Relaxed structures from a DFT study of interstitial H in amorphous In-Sn oxide (In:Sn = 9:1)

They can include metastable forms and reference structures, such as a clean host or a free molecule. Learned potentials proposed many of the starting structures, and made any amorphous part.

A periodic cell (HIn54O93Sn6, charge -1), relaxed in HSE06:
154
Lattice="12.6639 0 0 0 12.6639 0 0 0 12.6639" pbc="T T T"
O 11.235 6.211 0.106
O 0.48 4.352 0.198
In 10.881 4.162 0.253
O 11.576 2.112 0.45
O 8.719 3.691 0.506
In 7.1 5.148 0.552
In 1.229 2.402 0.745
O 3.338 2.794 0.674
O 11.213 11.549 0.734
In 3.873 4.898 0.765
O 1.616 0.354 0.987
In 10.22 0.659 1.148
O 6.053 2.064 1.222
O 7.498 9.159 1.332
O 2.166 6.144 1.437
O 5.422 6.223 1.409
In 10.554 7.737 1.403
In 5.581 8.288 1.454
O 1.613 10.406 1.63
In 1.811 8.318 1.752
In 7.329 11.356 1.787
O 3.801 9.068 1.934
O 8.352 0.568 1.977
In 0.209 11.904 1.988
In 0.291 5.44 2.195
O 8.915 6.742 2.288
O 12.472 7.491 2.291
In 3.443 11.178 2.297
O 11.094 4.435 2.435
O 5.439 11.795 2.448
In 4.372 2.103 2.462
Sn 7.549 2.34 2.553
O 7.144 4.42 2.591
O 0.979 3.358 2.759
O 4.083 4.232 2.816
O 11.421 0.664 2.942
O 10.344 9.14 2.955
O 3.35 0.534 3.31
In 9.183 4.968 3.311
In 8.295 8.517 3.362
In 5.534 5.713 3.542
O 6.219 7.818 3.531
In 11.747 2.605 3.605
O 9.124 2.853 3.683
O 7.812 10.573 3.662
O 6.11 1.773 3.868
In 2.39 4.285 4.046
O 0.832 11.743 3.964
O 1.429 8.579 4.109
In 11.916 8.547 4.152
O 3.738 6.857 4.306
O 0.982 5.821 4.395
O 3.977 10.561 4.388
In 5.374 12.273 4.507
In 4.756 8.664 4.816
In 2.383 1.042 5.11
O 0.34 1.601 5.135
O 3.504 2.971 5.143
O 10.949 6.984 5.143
O 8.637 5.375 5.244
In 1.898 10.401 5.204
O 11.271 3.64 5.325
In 11.978 12.256 5.269
O 5.711 4.815 5.357
Sn 2.144 7.191 5.49
O 8.593 8.545 5.468
In 8.512 10.709 5.598
In 5.626 2.716 5.706
O 12.318 10.018 5.665
H 1.471 3.963 5.79
O 4.471 0.84 5.919
O 9.965 12.173 5.94
In 12.076 5.478 5.953
O 6.839 11.942 5.958
In 9.281 3.517 6.226
O 2.94 8.886 6.305
O 2.106 12.069 6.407
Sn 9.302 6.883 6.463
O 5.498 7.893 6.589
O 7.439 2.698 6.766
O 3.055 6 6.937
O 0.601 7.312 6.915
In 12.528 2.43 7.082
In 2.971 3.888 7.091
In 5.558 5.863 7.125
O 12.248 0.26 7.298
O 10.227 5.181 7.318
O 2.163 2.04 7.547
O 10.345 2.154 7.495
O 0.215 4.64 7.639
In 12.139 9.1 7.552
O 7.622 6.614 7.719
O 7.801 10.205 7.666
O 4.601 11.085 7.701
In 3.535 0.244 7.784
O 5.036 3.863 7.837
O 10.302 8.106 7.77
Sn 10.261 0.161 7.927
Sn 6.502 11.861 7.941
In 6.642 8.533 8.17
O 10.902 10.813 8.173
In 3.321 9.519 8.269
O 5.522 0.88 8.355
O 1.2 10.011 8.498
In 1.516 6.195 8.571
O 8.378 0.136 8.734
In 6.636 2.524 8.698
In 9.432 9.609 8.97
In 0.386 11.912 8.961
O 2.566 4.457 9.202
In 11.28 4.579 9.155
O 12.544 2.726 9.252
O 5.027 9.009 9.337
O 2.223 0.163 9.474
O 5.539 6.176 9.464
O 2.524 7.822 9.549
In 1.988 2.406 9.687
O 11.24 0.11 9.795
O 7.622 3.958 9.795
In 7.857 6.08 9.844
O 7.978 8.355 9.873
O 6.496 11.349 9.892
O 9.915 5.969 9.956
O 11.782 9.008 10.147
In 4.49 4.497 10.17
O 0.099 6.045 10.176
O 4.035 2.495 10.334
In 4.396 7.576 10.665
In 1.295 9.278 10.66
O 9.229 10.744 10.742
O 6.909 1.496 10.837
Sn 7.986 12.354 10.842
In 11.696 1.72 10.948
O 10.5 3.461 10.897
O 3.087 10.383 10.939
In 11.067 7.259 10.966
O 0.445 11.205 11.094
In 8.509 2.805 11.302
In 5.098 10.795 11.32
O 1.126 1.649 11.42
O 3.388 5.897 11.558
In 11.128 10.604 11.565
In 2.209 12.337 11.666
O 9.373 0.875 11.775
O 7.659 6.606 11.904
In 7.891 8.783 11.945
In 5.072 1.871 12.019
In 1.278 6.057 11.952
O 5.541 8.769 12.016
O 5.532 4.165 12.094
O 4.258 12.571 12.157
O 1.124 8.08 12.338
O 10.061 8.726 12.295
O 7.085 11.334 12.379

A periodic cell (HIn54O93Sn6, charge -1), relaxed in r2SCAN:
154
Lattice="12.6639 0 0 0 12.6639 0 0 0 12.6639" pbc="T T T"
O 11.357 6.274 0.007
O 0.571 4.403 0.327
O 8.728 3.776 0.425
In 10.932 4.226 0.361
In 7.099 5.131 0.466
O 11.624 2.106 0.65
O 3.354 2.714 0.614
In 3.872 4.864 0.695
O 11.159 11.494 0.726
In 1.226 2.394 0.824
O 1.635 0.315 1.011
In 10.207 0.632 1.229
O 6.137 2.046 1.242
In 10.64 7.766 1.332
O 7.504 9.175 1.304
O 5.456 6.199 1.352
In 5.607 8.26 1.413
O 1.717 10.328 1.541
In 7.268 11.372 1.792
O 2.34 6.028 1.873
In 1.893 8.233 1.903
In 0.193 11.78 1.904
O 8.341 0.547 2.097
O 8.979 6.776 2.214
In 0.335 5.412 2.315
O 12.496 7.453 2.347
O 3.907 8.966 2.311
In 3.429 11.179 2.333
In 4.393 2.045 2.396
O 11.116 4.471 2.45
O 5.373 11.912 2.422
O 7.265 4.427 2.561
Sn 7.547 2.33 2.655
O 4.371 4.145 2.708
O 1.089 3.363 2.823
O 10.388 9.186 2.889
O 11.398 0.581 3.022
In 9.253 5.036 3.295
In 8.345 8.534 3.317
O 3.35 0.577 3.389
In 11.806 2.583 3.539
In 5.763 5.692 3.468
O 6.284 7.77 3.494
O 7.716 10.538 3.643
O 9.164 2.872 3.721
In 2.723 4.75 3.776
O 6.035 1.836 3.936
O 0.696 11.539 3.87
O 1.449 8.541 4.141
In 11.897 8.584 4.178
O 3.708 6.727 4.391
O 3.931 10.65 4.439
In 5.245 12.406 4.537
O 1.048 5.755 4.571
In 4.692 8.676 4.597
In 2.328 1.285 5.054
O 0.279 1.575 5.081
O 3.17 3.272 5.162
O 11.317 3.762 5.163
O 8.617 5.42 5.212
O 10.946 7.007 5.167
In 1.841 10.405 5.22
In 11.911 12.243 5.188
O 5.697 4.873 5.312
O 8.617 8.576 5.444
Sn 2.126 7.217 5.615
In 8.383 10.727 5.582
O 12.321 9.967 5.748
In 5.555 2.852 5.802
O 6.734 12.022 5.901
O 9.939 12.048 5.948
In 9.334 3.471 5.971
In 12.096 5.498 6.012
O 4.405 1.057 6.071
O 2.032 12.188 6.207
O 2.887 8.943 6.36
Sn 9.275 6.908 6.46
O 5.436 8.009 6.456
O 7.493 2.722 6.572
O 10.417 1.983 6.992
In 12.512 2.387 7.012
In 5.419 5.972 7.04
O 0.551 7.261 7.03
In 2.866 3.956 7.139
O 3.091 6.084 7.061
O 0.73 4.427 7.241
O 12.282 0.179 7.29
O 10.325 5.148 7.274
O 2.087 2.05 7.536
O 7.547 6.675 7.646
O 7.653 10.318 7.629
In 3.241 0.229 7.708
O 4.94 3.891 7.715
In 12.106 9.06 7.655
Sn 10.294 0.159 7.884
O 10.228 8.074 7.867
O 4.492 11.274 7.853
Sn 6.42 12.126 7.925
In 6.518 8.614 8.098
In 3.256 9.568 8.341
O 10.9 10.783 8.267
O 1.183 10.044 8.518
In 7.318 2.293 8.581
In 1.509 6.131 8.65
O 8.461 0.098 8.752
In 9.272 9.69 8.885
In 0.293 11.863 9.039
In 10.756 4.23 9.138
O 9.24 2.721 9.236
O 12.359 2.748 9.15
O 5.401 6.311 9.338
O 2.652 4.39 9.361
O 4.974 9.089 9.393
O 2.102 0.242 9.504
H 4.653 1.712 9.546
O 2.462 7.825 9.598
In 1.781 2.474 9.662
O 11.21 0.115 9.822
O 7.018 4.077 9.848
In 7.644 6.146 9.785
O 7.859 8.414 9.818
In 4.83 4.352 9.947
O 6.461 11.515 9.882
O 9.673 5.827 9.993
O 0.019 5.97 10.102
O 4.134 2.254 10.164
O 11.871 8.916 10.162
In 4.312 7.55 10.697
In 10.951 7.164 10.79
In 1.288 9.246 10.779
O 9.168 10.707 10.754
O 6.95 1.498 10.851
O 3.029 10.45 10.881
Sn 8.025 12.388 10.889
In 11.598 1.682 11.055
O 10.717 3.541 11.148
In 8.569 2.919 11.201
In 5.067 10.797 11.229
O 0.407 11.184 11.176
O 1.059 1.718 11.448
In 11.084 10.537 11.54
O 3.29 5.937 11.646
In 2.195 12.366 11.673
O 9.431 0.903 11.859
In 1.148 6.045 11.886
O 7.473 6.692 11.853
In 7.867 8.863 11.901
O 5.412 8.818 12.045
In 5.17 1.847 12.062
O 5.446 4.085 12.057
O 4.265 12.598 12.105
O 10.035 8.677 12.206
O 7.075 11.334 12.377
O 1.285 8.019 12.479

A periodic cell (HIn54O93Sn6, charge -1), relaxed in HSE06:
154
Lattice="12.6639 0 0 0 12.6639 0 0 0 12.6639" pbc="T T T"
O 11.321 6.259 0.02
In 10.923 4.219 0.338
O 0.571 4.428 0.319
O 8.723 3.784 0.374
In 7.086 5.098 0.428
O 11.625 2.111 0.584
O 3.346 2.737 0.635
In 3.878 4.869 0.697
O 11.178 11.493 0.749
In 1.22 2.417 0.799
O 1.595 0.344 0.965
In 10.223 0.639 1.208
O 6.107 2.037 1.263
O 5.478 6.186 1.34
O 7.484 9.162 1.29
In 10.635 7.735 1.354
In 5.604 8.242 1.396
O 1.739 10.35 1.6
In 7.285 11.375 1.794
O 2.335 6.028 1.881
In 1.879 8.238 1.914
In 0.213 11.811 1.912
O 8.35 0.568 2.069
O 8.982 6.77 2.25
In 0.327 5.401 2.298
O 3.908 8.934 2.29
In 4.372 2.077 2.41
O 11.105 4.453 2.428
O 12.5 7.433 2.352
In 3.481 11.118 2.353
O 7.269 4.408 2.527
O 5.396 11.865 2.466
Sn 7.527 2.313 2.666
O 4.365 4.169 2.714
O 1.078 3.376 2.805
O 10.398 9.148 2.897
O 11.413 0.639 2.985
In 9.248 5.011 3.285
In 8.348 8.532 3.316
O 3.358 0.582 3.386
In 5.801 5.678 3.447
In 11.838 2.598 3.549
O 6.272 7.762 3.487
O 7.806 10.549 3.618
O 9.116 2.876 3.738
In 2.728 4.799 3.778
O 6.022 1.842 3.944
O 0.614 11.505 3.881
O 1.434 8.542 4.151
In 11.896 8.581 4.188
O 3.68 6.747 4.42
O 3.929 10.616 4.442
O 1.048 5.766 4.588
In 4.689 8.649 4.604
In 5.215 12.414 4.555
In 2.336 1.31 5.043
O 0.287 1.577 5.091
O 3.142 3.296 5.146
O 11.303 3.771 5.145
O 8.648 5.429 5.203
O 10.968 7.025 5.212
In 1.824 10.405 5.208
In 11.903 12.243 5.217
O 5.692 4.887 5.295
O 8.605 8.573 5.437
Sn 2.104 7.231 5.638
In 8.366 10.723 5.589
In 5.566 2.869 5.806
O 12.326 9.947 5.765
O 6.683 11.959 5.91
In 9.334 3.47 5.962
In 12.094 5.489 6.015
O 9.94 12.024 5.974
O 4.397 1.083 6.07
O 2.055 12.198 6.159
O 2.858 8.957 6.374
Sn 9.28 6.919 6.455
O 5.434 8.01 6.462
O 7.495 2.749 6.578
O 10.424 1.978 6.987
In 12.515 2.379 7.018
In 5.408 5.983 7.027
In 2.854 3.972 7.12
O 3.079 6.095 7.066
O 0.553 7.258 7.059
O 0.73 4.422 7.227
O 12.284 0.17 7.287
O 10.322 5.142 7.266
O 2.09 2.064 7.532
O 7.551 6.683 7.639
O 7.657 10.314 7.638
In 3.208 0.237 7.695
O 4.922 3.916 7.681
In 12.1 9.059 7.656
Sn 10.302 0.163 7.896
O 10.215 8.107 7.853
O 4.466 11.313 7.907
Sn 6.407 12.142 7.945
In 6.532 8.614 8.096
In 3.248 9.577 8.345
O 10.92 10.785 8.305
O 1.173 10.038 8.539
In 7.312 2.258 8.571
In 1.522 6.138 8.663
O 8.494 0.06 8.777
In 9.272 9.709 8.901
O 12.36 2.787 9.133
In 10.707 4.206 9.114
In 0.27 11.847 9.056
O 9.219 2.701 9.228
O 5.408 6.294 9.337
O 2.666 4.391 9.351
O 4.968 9.072 9.357
O 2.07 0.248 9.487
H 4.684 1.71 9.547
In 1.781 2.493 9.638
O 2.47 7.836 9.615
O 11.232 0.177 9.793
O 7.017 4.06 9.82
In 7.658 6.13 9.765
O 7.866 8.413 9.822
In 4.851 4.334 9.918
O 6.475 11.487 9.891
O 9.692 5.849 9.956
O 0.073 6.01 10.139
O 4.157 2.252 10.15
O 11.874 8.906 10.222
In 4.327 7.547 10.675
In 10.974 7.142 10.809
In 1.295 9.252 10.79
O 9.193 10.7 10.781
O 6.955 1.474 10.872
O 3.03 10.462 10.898
Sn 8.031 12.364 10.898
In 11.627 1.713 11.036
O 10.703 3.545 11.123
In 8.576 2.867 11.193
In 5.069 10.807 11.234
O 0.395 11.182 11.181
O 1.082 1.761 11.421
In 11.088 10.489 11.596
O 3.306 5.966 11.673
In 2.19 12.381 11.652
O 7.472 6.658 11.829
O 9.428 0.882 11.854
In 1.188 6.068 11.903
In 7.875 8.804 11.905
O 5.434 4.072 12.044
O 5.407 8.814 12.029
In 5.174 1.843 12.065
O 4.256 12.612 12.085
O 10.025 8.649 12.237
O 7.064 11.359 12.395
O 1.286 8.037 12.5

A periodic cell (In54O93Sn6), relaxed in r2SCAN:
153
Lattice="12.6639 0 0 0 12.6639 0 0 0 12.6639" pbc="T T T"
O 11.377 6.322 0.015
O 0.587 4.449 0.368
O 8.731 3.784 0.519
In 10.973 4.263 0.495
In 7.026 5.095 0.474
O 3.323 2.708 0.589
In 3.815 4.862 0.673
In 1.193 2.428 0.826
O 11.225 11.526 0.761
O 1.641 0.358 1.029
O 6.113 2.039 1.152
O 11.606 2.271 1.23
In 10.259 0.631 1.316
O 5.4 6.205 1.335
O 7.444 9.196 1.317
In 10.646 7.787 1.356
In 5.551 8.263 1.421
O 1.76 10.367 1.513
In 7.235 11.379 1.82
O 2.359 6.099 1.88
In 1.911 8.274 1.881
In 0.256 11.794 1.976
O 8.34 0.546 2.055
O 8.942 6.803 2.168
In 4.394 2.007 2.349
O 12.534 7.539 2.342
In 0.388 5.484 2.365
O 3.905 9.011 2.364
O 11.131 4.691 2.547
In 3.416 11.211 2.456
O 5.368 11.965 2.462
Sn 7.53 2.341 2.579
O 7.203 4.432 2.556
O 4.336 4.118 2.689
O 1.139 3.421 2.844
O 10.371 9.184 2.923
O 11.421 0.405 3.136
In 9.189 5.059 3.248
In 8.319 8.512 3.305
In 5.677 5.7 3.449
O 3.42 0.61 3.51
In 11.852 2.564 3.461
O 6.276 7.758 3.478
O 9.159 2.885 3.655
O 7.676 10.513 3.665
In 2.713 4.661 3.818
O 6.069 1.834 3.923
O 0.987 11.668 3.917
O 1.502 8.584 4.182
In 11.935 8.581 4.164
O 3.754 6.719 4.41
O 4.017 10.669 4.523
O 1.088 5.773 4.572
In 4.736 8.683 4.62
In 5.304 12.445 4.603
O 0.327 1.582 5.061
In 11.955 12.238 5.099
In 2.352 1.22 5.186
O 3.243 3.213 5.217
O 11.374 3.676 5.167
O 8.686 5.383 5.212
O 10.992 7.025 5.194
O 5.787 4.877 5.289
In 1.923 10.441 5.328
O 8.638 8.51 5.438
Sn 2.168 7.24 5.618
In 8.477 10.632 5.553
O 12.341 10.035 5.668
In 5.579 2.884 5.792
O 9.92 12.07 5.801
In 9.368 3.433 5.886
In 12.111 5.471 5.97
O 6.797 11.926 5.965
O 4.622 1.054 6.27
O 2.945 8.954 6.438
O 2.202 12.173 6.42
Sn 9.319 6.854 6.475
O 5.508 7.98 6.451
O 7.516 2.71 6.607
O 10.361 1.969 7.014
In 12.488 2.392 6.98
In 5.391 5.952 7.007
O 3.105 6.083 7.047
O 0.575 7.284 7.002
O 12.258 0.16 7.196
In 2.851 3.952 7.17
O 0.725 4.443 7.227
O 10.369 5.109 7.296
In 12.092 9.057 7.54
O 2.078 2.056 7.556
Sn 10.24 0.086 7.727
O 4.953 3.921 7.683
O 7.603 6.603 7.676
O 7.758 10.138 7.657
In 3.387 0.398 7.915
O 10.288 7.99 7.89
Sn 6.556 11.754 7.921
O 4.577 11.367 7.983
In 6.568 8.457 8.143
O 10.777 10.738 8.056
In 3.255 9.639 8.426
O 8.242 0.244 8.474
O 1.112 10.022 8.494
In 7.686 2.41 8.59
In 1.502 6.158 8.633
In 0.308 11.892 8.943
In 9.389 9.571 8.989
O 12.42 2.782 9.116
In 10.946 4.367 9.229
O 2.626 4.454 9.346
O 9.526 2.67 9.425
O 5.433 6.25 9.362
O 5.024 9.063 9.376
O 11.121 0.037 9.648
O 2.045 0.265 9.553
O 2.444 7.841 9.591
In 1.867 2.499 9.771
O 7.13 4.024 9.849
In 7.655 6.091 9.816
In 4.845 4.22 9.87
O 7.909 8.378 9.882
O 6.471 11.609 9.903
O 4.063 2.24 10.091
O 9.678 5.796 10.079
O 12.615 5.983 10.062
O 11.727 8.995 10.159
In 4.297 7.5 10.673
In 1.225 9.267 10.725
O 3.018 10.444 10.686
O 9.193 10.83 10.7
O 7.049 1.539 10.816
In 11.49 1.687 10.757
In 10.909 7.209 10.831
Sn 8.016 12.428 10.997
O 0.38 11.212 11.124
In 5.037 10.787 11.212
In 8.653 2.955 11.306
O 10.855 3.555 11.297
O 0.864 1.72 11.475
In 11.065 10.581 11.595
O 3.209 5.996 11.683
In 2.137 12.374 11.682
O 9.535 0.916 11.9
In 5.08 1.85 11.919
In 1.082 6.092 11.891
O 7.459 6.641 11.87
O 5.422 4.105 12.011
O 5.384 8.812 12.033
In 7.814 8.771 11.96
O 4.222 12.555 12.088
O 9.978 8.726 12.245
O 1.198 8.087 12.445
O 7.042 11.354 12.396
